UNi2Ga (P63/mmc): calculated and measured properties

### Band gap
| source | value | notes |
|---|---|---|
| r²SCAN | 0.00 eV | calculated |
| experiment | 0 eV | ZrPt2Al type, a metal, no gap |